Compound & Space group & Theory & ε(0) \\
\hline
Mg2Zn3S5 & R3m & PBEsol & 8 \\
Na2MgSnBr6 & R3 & PBEsol & 13 \\
ScInY2N4 & C2/m & PBEsol & 49 \\
Mg2Bi2S4IBr & Cm & r2SCAN & 23 \\